C2H4N2S2 (space group P2_1/c, No. 14), under 1 GPa
functional: rVV10
lowest optical phonon at the zone centre (negative if imaginary): 68.93 cm⁻¹

ordered InP0.6As0.4 (space group C2, No. 5)
functional: GFN1-xTB (tight binding)
lowest optical phonon at the zone centre (negative if imaginary): 50.59 cm⁻¹

Lu2Pt5Si2 (space group P4/mmm)
functional: PET-OMat-S (machine-learned potential)
lowest optical phonon at the zone centre (negative if imaginary): 66.39 cm⁻¹

FeRh3Ni3 (space group I4mm, No. 107)
functional: PET-OMat-S (machine-learned potential)
lowest optical phonon at the zone centre (negative if imaginary): 81.07 cm⁻¹